Simulation summary

Within DFT-HSE06, Ba2Br2Fe2OSe2 [I4/mmm] is found to have a magnetic moment per atom of 0.9 μB per atom.

S7SeTi2Zr2 [Cm] (at p = 4 GPa) was studied in HSE12s, where its computed minimum vertical band gap equals 0.249 eV.

Within HISS+SOC, Al3GaP3Sb [R3m] is found to have a computed band-gap energy of 1.4 eV.

Within r2SCAN+D3(BJ), C16H16N2Se4 [P-1] (lattice fixed to that of C16H16N2S4) (remark: doubtful) is found to have an electron effective mass of 1.64 m₀.